Computed values

According to DFT-LDA, BiSb3Se6 in R3m (-3% (0001) biaxial strain) has a strain-induced change in total energy of 15.63 meV/atom and a mean in-plane stress σ_∥ (positive = tensile) of -3.287 GPa.